Calculated properties

At the r²SCAN level, an As vacancy near the interface of Al2O3 on cation-terminated In0.5Ga0.5As(001) (2.0 Å into the In0.5Ga0.5As from interface 1, the upper cation-terminated (001) face of In0.5Ga0.5As against Al2O3) (remark: one site in one model; shallow levels aren't counted; includes a wider rearrangement of the stack) shows a defect charge q stable over the whole In0.5Ga0.5As bandgap of 1 e.